{"formula": "silver mercury aluminum telluride AgHg2AlTe4", "sg": "I-42m", "xc": "DFT-PBEsol", "lowest zone-center optical phonon frequency (negative if imaginary) [cm⁻¹]": 25.32, "average κ_L at 300 K [W m⁻¹ K⁻¹]": 1.251, "κ_lat ⊥ c at 300 K [W m⁻¹ K⁻¹]": 1.359, "c-axis κ_lat at 300 K [W m⁻¹ K⁻¹]": 1.035, "κ_l,avg (300 K, no isotope scattering) [W m⁻¹ K⁻¹]": 1.254}
{"formula": "yttrium scandium nitride YSc5N6", "sg": "P-3m1", "xc": "DFT-PBEsol", "lowest zone-center optical phonon frequency (negative if imaginary) [cm⁻¹]": 102.5}
{"formula": "Mo3S3Se2Te", "sg": "Cm", "xc": "MACE-MPA-0+D3(BJ) (machine-learned potential)", "lowest zone-center optical phonon frequency (negative if imaginary) [cm⁻¹]": 96.37}
{"formula": "Ga5N2AsSb2", "sg": "R3m", "xc": "DFT-r2SCAN", "lowest zone-center optical phonon frequency (negative if imaginary) [cm⁻¹]": 34.73}
{"formula": "barium zirconium lead oxide Ba4Zr3PbO12", "sg": "Im-3m", "case": "+0.8% strain applied along the [111] axis", "xc": "DFT-r2SCAN", "lowest zone-center optical phonon frequency (negative if imaginary) [cm⁻¹]": 52.70}
{"formula": "Nb-Zn-Ga compound NbZn2Ga", "sg": "P4/mmm", "xc": "SevenNet-l3i5 (machine-learned potential)", "lowest zone-center optical phonon frequency (negative if imaginary) [cm⁻¹]": 118.8}
{"formula": "In5GaP4Sb2", "sg": "C222", "case": "+1% uniaxial strain along [010], other dimensions held", "xc": "DFT-HSE06", "lowest zone-center optical phonon frequency (negative if imaginary) [cm⁻¹]": 49.78}
{"formula": "Pt3Pb", "sg": "Pm-3m", "case": "on the lattice of Pt3Al", "xc": "DFT-r2SCAN", "lowest zone-center optical phonon frequency (negative if imaginary) [cm⁻¹]": 126.8}